First-principles data

DFT-LDA predicts that ordered Hf1.25Zr0.75S (Cm) (remark: doubtful: it includes the strain energy of another functional's geometry) has an enthalpy of mixing ΔH_mix from the P-3m1 end members Zr2S and Hf2S of 7.232 meV/atom.